Computed values

ClF3 on the 2×1 reconstructed Si(100) surface terminated by one H per dimer atom, coverage 0.85 per nm², reacted: split into Cl (on Si) and 3 × F (on Si), 3 Cl-F bonds opened by r2SCAN+rVV10 (remark: not checked against measurements; other products may be lower) -> reactive adsorption energy from the gas (negative if exothermic) -11.08 eV